Simulation summary

## monoclinic AlAgSeSO8 (Cm)
DFT-HSE06 results
volume: 13.4 Å³ per atom

## sphalerite (zinc sulphide), Co incorporated on the Zn sublattice (CoZn), 1 in every 27 substituted
B1WC results
remark: doubtful: the step to a band edge, which was taken from another method's bands, may not hold here
calculated widest gap near the Fermi level: 2.951 eV
calculated gap between filled and empty levels: 2.951 eV
measured: undoped ZnS (zincblende, F-43m): band gap 3.66 eV (300 K, direct)

## tetragonal NiPdPtMo(1 1 0) slab (P4mm), film thickness 7.7 Å
DFT-r2SCAN results
mean distance to the nearest neighbour: 2.538 Å
distance between the film's outermost nuclei: 5.856 Å
shortest distance between two atoms: 2.427 Å

## MgGeP2 (I-42d), Bi substituting for P, 3.12% Bi
B3PW91 results
calculated widest gap near the Fermi level: 2.344 eV
calculated gap between filled and empty levels: 2.344 eV
measured: undoped MgGeP2 (sphalerite, F-43m): band gap 2.0 eV

## Zn2Pt3, thin film exposing the (0001) face, ~11 Å thick ({111} of the parent cubic lattice), outermost Pt replaced by Ni
DFT-r2SCAN results
density of states within about 0.2 eV of the Fermi level: 0.704 states/eV per atom

## orthorhombic Ca4N2Se (Cmcm)
DFT-PBEsol results
calculated widest gap near the Fermi level: 0.860 eV
calculated gap between filled and empty levels: 0.860 eV

## Hf3C2 (R-3m), (11-20) surface, 9.8 Å film
DFT-HSE06 results
remark: doubtful: it includes the strain energy of another functional's geometry
surface energy: 3.02 J/m²

## cubic MgCa3Sr (Pm-3m)
vdW-DF-cx results
density of states within about 0.4 eV of the Fermi level: 1.118 states/eV per atom

## orthorhombic Al3Ga2PAs4(1 0 0) slab (Imm2), film thickness 8.0 Å
DFT-PBEsol results
electron affinity: 4.25 eV

## orthorhombic CrSnAgSe3(0 1 0) slab (Cmcm), film thickness 14.4 Å
DFT-r2SCAN results
surface energy: 0.22 J/m²

## rhombohedral V2CS (R-3m)
DFT-r2SCAN results
elastic Debye temperature: 678.4 K

## orthorhombic Y2Se2Te(0 1 0) slab (Immm), film thickness 8.4 Å
DFT-PBEsol results
surface energy: 0.40 J/m²